Compound	Space group	Theory	Density of states within about 0.4 eV of the Fermi level [states/eV per atom]
CdSiAsN	I212121	hybrid DFT (HSE06)	0.028